compound & space group & theory & index of refraction (n) & birefringence \\
\hline
LiSbS₂ & R3̄m, rhombohedral & r2SCAN, of the electrons alone, at long wavelengths & 3.165 & 0.786 \\
HgCdSe₄C₄N₄ & I4̄, tetragonal & r2SCAN, of the electrons alone, at long wavelengths & 1.892 & 0.137 \\
Hf₂PoO₆ & P3̄1m, trigonal & r2SCAN, of the electrons alone, at long wavelengths & 2.321 & 0.069 \\
Sc5Ga3O12 & Ia-3d & r2SCAN, of the electrons alone, at long wavelengths & 2.070 & 0.000 \\